DFT results

formula & space group & method & result \\
\hline
CsNaSn$_{2}$Cl$_{6}$ & R3, no. 146 & HSE06 & computed direct band gap 4.002 eV \\
ScGaAl$_{2}$N$_{4}$ & R3m, no. 160 & SOGGA & computed E$_{g}$ 2.68 eV \\
ZnCdHgAsI3 & Pm & r2SCAN & average electron effective mass 0.17 m_e \\
Sc$_{8}$S$_{5}$O$_{7}$ & C2, no. 5 & HSE06 & computed direct band gap 2.820 eV \\